HISS predicts that trigonal MoCo3Si5 [No. 156] has a calculated band gap of 0.00 eV.